{"compound": "AlBN2", "space_group": "Amm2, No. 38", "system": "at 1 GPa", "method": "DFT (LDA)", "electron effective mass m* [m₀]": 0.46}
{"compound": "La4PO4Cl", "space_group": "C2/m, No. 12", "system": "at the lattice parameters of Y4PO4Cl", "method": "DFT-PBE", "electron effective mass m* [m₀]": 0.57}